DFT results

Within DFT (PBE), Zr3V2ZnSb3 (space group P63/mcm) is found to have an enthalpy of formation of -0.39 eV/atom.
Within r2SCAN meta-GGA, ReTiO₄ (space group Cmmm, orthorhombic) is found to have an enthalpy of formation of -2.40 eV/atom.
Sn₃Rh₄Sb₆Se₃ (space group R3, rhombohedral) was studied in r2SCAN+rVV10, where its enthalpy of formation equals -0.42 eV/atom.
In experiments on CoF3 (R-3c), the formation enthalpy is -790 kJ/mol (298 K). Within r2SCAN meta-GGA, cobaltic fluoride (CoF₃) (space group C2/c, monoclinic) is found to have an enthalpy of formation of -2.16 eV/atom.